DFT results

Ni2CoFeB4 (space group Pm, monoclinic) (uniaxial ε_[100] = +3%, ε⊥ = 0) was studied in DFT-PBEsol, where its theoretical bandgap equals 0.00 eV.
Ta2Se3 (space group P21/m, monoclinic) ((100) in-plane biaxial strain of -0.75%) was studied in MS-PBEl, where its D(E) averaged from about 0.2 eV below to about 0.2 eV above EF equals 0.398 states/eV per atom.
GaCuHf (space group Pnma, orthorhombic) was studied in MS-B86bl, where its theoretical bandgap equals 0.00 eV.
Within DFT-r2SCAN, GaNi2V (space group P4/mmm, tetragonal) is found to have a crystallographic density Dx of 8.371 g/cc, an average nearest-neighbor distance of 2.507 Å, a unit-cell edge length a of 2.634 Å, a c of 6.809 Å and an average of the 12 shortest interatomic distances from the V site of 2.581 Å.
germanium diselenide (space group I-42d, tetragonal) (in the unit cell of GeS2) was studied in GW (G₀W₀@PBEsol), where its theoretical min. direct gap equals 1.752 eV. In the lab, unstrained GeSe2 (P21/c) shows a band gap of 2.5 eV (crystalline).
Within DFT-HSE06, ordered Rb0.5K0.5PbBi (space group P3m1, trigonal) is found to have a crystallographic density Dx of 6.359 g/cc, an average nearest-neighbor distance of 3.263 Å, a unit-cell edge length a of 4.676 Å, a c of 13.20 Å and an average of the 3 shortest interatomic distances from the Bi site of 3.074 Å.
Within DFT-r2SCAN, TiK2Br4I2 (space group C2/m, monoclinic) is found to have an atomic volume of 34.9 Å^3/atom.
KNa4Cl5 (space group Immm) was studied in AM05, where its theoretical bandgap equals 4.96 eV.
Within MS2, Si5Ge6C (space group P3m1) is found to have an atomic volume of 19.9 Å^3/atom.
Within HSE06+D3, C10H4N2S2 (space group P-1, triclinic) ((010) in-plane biaxial strain of -0.5%) is found to have a theoretical bandgap of 2.65 eV.
Within SevenNet-0 (machine-learned potential), Mo2Al2WC5 (space group R3m, rhombohedral) is found to have an atomic volume of 10.4 Å^3/atom.
Within optPBE-vdW, SnAg2SrS3Se (space group P21, monoclinic) is found to have a median energy of optical excitations of 4.628 eV.